DFT results

According to r2SCAN, tetragonal MgBe(SeO4)2 in P-4 has a bulk modulus of 22 GPa.